First-principles data

A (001) film of TiCu (about 12 Å thick, with Zr for the outermost Ti) was studied in GGA-PBEsol (remark: doubtful), where its work function equals 3.53 eV.